Simulation summary

## low-density amorphous InGaZnO4 (5.24 g/cm³), O atom (bonded to 1 In and 3 Zn; 3.15 Å from the defect) at interstitial H (charge -1; as a hydroxyl; nearest metals Zn at 2.4 Å, Ga at 2.6 Å, In at 2.6 Å, In at 2.7 Å and Ga at 2.9 Å)
r²SCAN results
remark: not checked against measurements; a learned potential made the glass; metals trap two of the electrons, and in HSE06 such forms are almost never as stable as charge +1; without the cell's charged background, about 0.2 eV higher per unit of positive charge; with the core hole its sign may differ
O 1s binding energy shift without final-state effects, relative to the O average in the defect-free film: 0.00 eV
O 1s BE shift (initial state only, same atom, defective minus pristine): 0.30 eV

## oxygen vacancy near the a-SiO2/a-InGaZnO4 interface (model 2), 6.6 Å into the amorphous InGaZnO4 from interface 1, at a site bonded to 3 Ga + 1 In
HSE06 results
remark: one site in one model
total spin moment in charge state 0: 0.00 μB
shortest Ga-In distance across the vacancy in charge state 0: 2.74 angstrom